Calculated properties

formula  symmetry  functional  heat of formation [eV per atom]
Mn$_{3}$CaGe  P6/mmm, hexagonal  r²SCAN  0.00